Calculated properties

When Si: the Si(001) surface with 1 Cl, 1 P, 1 Si and 2 H added, structure a4ad20 is calculated with PBEsol, the ΔE vs. initial structure is -2.83 eV.